Simulation summary

According to HSE06 ΔSCF on r²SCAN+rVV10 geometries, an N atom (in C4H12NSi; bonded to H, C and Si; accepting an H bond from N) of the adsorbed product of the step N-H* + SiH2(NHtBu)2 → N-SiH2(NHtBu)* + tBuNH2 on (0001)-oriented β-Si3N4 with surface concentrations of 6.0 × 10¹⁴ NH2/cm² and 6.0 × 10¹⁴ NH/cm² (θ = 0.67 nm⁻²) (remark: its lab check passed, but had no case like this; the product may have lower forms) has a core-level N 1s binding energy (from the vacuum level of the adsorbate-free surface, calibrated to one measured line) of 402.43 eV and a core-level N 1s binding-energy shift (relative to the substrate's own line) of 1.99 eV.

According to r²SCAN ΔSCF on r²SCAN+rVV10 geometries, an N atom (in C3H10NSi; bonded to H and Si, and to Si of the surface) of reacted SiMe3(NHSiMe3) (split into C3H9Si (on Si) and C3H10NSi (on Si)) on bare (100)-oriented silicon surface with asymmetric dimers in a primitive (2×2) pattern (θ = 0.85 nm⁻²) (remark: its lab check passed, but had no case like this; other products may be lower) has a core-level N 1s binding energy (from the vacuum level of the adsorbate-free surface, calibrated to one measured line) of 402.45 eV.

At the r²SCAN ΔSCF on r²SCAN+rVV10 geometries level, an N atom (in C6H18N3Si; bonded to 2 C and Si; one of 2 alike) of reacted SiH(NMe2)3 (split into C6H18N3Si (on O and Zn) and H (on Ga)) on bare amorphous InGaZnO4 (coverage 0.86 per nm²) (remark: its lab check passed, but had no case like this; one small patch, and a learned potential made the glass; other products may be lower) shows a core-level N 1s binding energy (from the vacuum level of the adsorbate-free surface, calibrated to one measured line) of 404.35 eV.

According to HSE06 ΔSCF on r²SCAN+rVV10 geometries, a surface N atom (bonded to H and Ga, and to Hf of the adsorbate; accepting an H bond from N, donating an H bond to N; level with the adsorbate-free surface's top heavy atom) beside the adsorbed product of the step N-H* + HfCl4 → N-HfCl3* + HCl on (10-10)-oriented GaN whose outermost Ga atoms each carry one NH2 and whose outermost N atoms each carry one H (θ = 1.01 nm⁻²) (remark: its lab check passed, but had no case like this; the product may have lower forms) has a core-level N 1s binding energy (from the vacuum level of the adsorbate-free surface, calibrated to one measured line) of 400.92 eV and a core-level N 1s binding-energy shift (relative to the substrate's own line) of -0.26 eV.

According to PBEsol ΔSCF on r²SCAN+rVV10 geometries, an N atom (bonded to 2 H and C, and to Ru of the surface) of intact adsorbed BuNH2 on Ru(0001) with 1 ML of H in fcc sites (θ = 0.99 nm⁻²) (remark: its lab check passed, but had no case like this) has a core-level N 1s binding energy (from the Fermi level, calibrated to one measured line) of 399.38 eV.

At the PBEsol ΔSCF on r²SCAN+rVV10 geometries level, an N atom (in C4H12HfN2; bonded to 2 C and Hf, and to Zn of the surface; one of 2 alike) of the adsorbed product of the step Hf(NMe2)3* → Hf(NMe2)2* + NMe2* (earlier: Hf(NMe2)4 dissociates at its bond to NMe2) on bare wurtzite ZnO(10-10) (coverage 0.75 per nm²) (remark: its lab check passed, but had no case like this; the product may have lower forms) shows a core-level N 1s binding energy (from the vacuum level of the adsorbate-free surface, calibrated to one measured line) of 403.52 eV.

At the r²SCAN ΔSCF on r²SCAN+rVV10 geometries level, an N atom (in a molecule with no bond to the surface; bonded to H, C and Si; accepting an H bond from O, donating an H bond to O; one of 2 alike) of intact adsorbed SiH2(NHtBu)2 on SiO2(101) (α-cristobalite, single SiOH: 4.9 nm⁻²) (θ = 0.61 nm⁻²) (remark: its lab check passed, but had no case like this) shows a core-level N 1s binding energy (from the vacuum level of the adsorbate-free surface, calibrated to one measured line) of 404.15 eV.

According to PBEsol ΔSCF on r²SCAN+rVV10 geometries, a surface N atom (bonded to 2 H and Al, and to Al of the adsorbate; accepting an H bond from N, donating 2 H bonds to N; 0.1 Å above the adsorbate-free surface's top heavy atom) beside intact adsorbed AlMe2Cl on AlN(0001) with 75% NH2 and 25% NH3 on the top-layer Al sites (θ = 1.00 nm⁻²) (remark: its lab check passed, but had no case like this; the slab has an unscreened polarization field; the slab's own field lowers the top's lines by roughly 0.55 eV against the substrate's) has a core-level N 1s binding energy (from the vacuum level of the adsorbate-free surface, calibrated to one measured line) of 402.04 eV and a core-level N 1s binding-energy shift (relative to the substrate's own line) of 1.20 eV.

At the r²SCAN ΔSCF on r²SCAN+rVV10 geometries level, an N atom (bonded to 2 H and C, and to Si of the surface) of intact adsorbed tBuNH2 on bare CoSi2(111), ending in a Si-Co-Si trilayer (coverage 0.91 per nm²) (remark: its lab check passed, but had no case like this) shows a core-level N 1s binding energy (from the Fermi level, calibrated to one measured line) of 400.24 eV.

At the r²SCAN ΔSCF on r²SCAN+rVV10 geometries level, a surface N atom (bonded to 5 Ti, and to Hf of the adsorbate; 0.2 Å above the adsorbate-free surface's top heavy atom) beside intact adsorbed HfBr4 on bare TiN (100) substrate (θ = 0.86 nm⁻²) (remark: its lab check passed, but had no case like this) shows a core-level N 1s binding energy (from the Fermi level, calibrated to one measured line) of 397.71 eV, a core-level N 1s binding-energy shift (relative to the substrate's own line) of 0.49 eV, an initial-state part of the N 1s shift (relative to the substrate's own line) of 0.41 eV and a final-state (screening) part of the N 1s shift (relative to the substrate's own line) of 0.08 eV.

At the PBEsol ΔSCF on r²SCAN+rVV10 geometries level, an N atom (bonded to 2 C, and to 2 W of the surface) of intact adsorbed imidazole on pristine W(110) (θ = 0.88 nm⁻²) (remark: its lab check passed, but had no case like this) shows a core-level N 1s binding energy (from the Fermi level, calibrated to one measured line) of 398.83 eV.

At the r²SCAN ΔSCF on r²SCAN+rVV10 geometries level, an N atom (bonded to H and 2 C, and to Ir of the surface) of intact adsorbed HNMe2 on (111) surface of iridium with 25% of its fcc hollows occupied by oxygen in a 2×2 superstructure (θ = 0.98 nm⁻²) (remark: its lab check passed, but had no case like this) shows a core-level N 1s binding energy (from the Fermi level, calibrated to one measured line) of 399.81 eV.

According to r²SCAN ΔSCF on r²SCAN+rVV10 geometries, an N atom (bonded to 2 C and Si, and to Hf of the surface) of intact adsorbed SiMe3(NMe2) on monoclinic HfO2 (-111) surface after fluorination (18.3 × 10¹⁴ F atoms/cm²) (θ = 0.76 nm⁻²) (remark: its lab check passed, but had no case like this; the surface is metastable, as it has a lower form; a bond of the surface opens) has a core-level N 1s binding energy (from the vacuum level of the adsorbate-free surface, calibrated to one measured line) of 406.63 eV.

According to HSE06 ΔSCF on r²SCAN+rVV10 geometries, an N atom (in C6H18N3O3Zr; bonded to 2 C and Zr, and to Zr of the surface; one of 2 alike) of the adsorbed product of the step O-Zr(NMe2)3* + O3 → O-Zr(NMe2)2(NMeCH2-OOOH)* (earlier: Zr(NMe2)4 binds at O-H and loses NMe2 as HNMe2) on hydroxylated m-ZrO2(-111) at a bridging OH coverage of 4.5 nm⁻² (θ = 0.75 nm⁻²) (remark: its lab check passed, but had no case like this; the product may have lower forms) has a core-level N 1s binding energy (from the vacuum level of the adsorbate-free surface, calibrated to one measured line) of 402.88 eV.

At the r²SCAN ΔSCF on r²SCAN+rVV10 geometries level, an N atom (bonded to 2 C and Si, and to Mo of the surface) of intact adsorbed SiMe3(NMe2) on pristine Mo(110) (θ = 0.89 nm⁻²) (remark: its lab check passed, but had no case like this; at best metastable, as a reacted form is lower) shows a core-level N 1s binding energy (from the Fermi level, calibrated to one measured line) of 399.69 eV.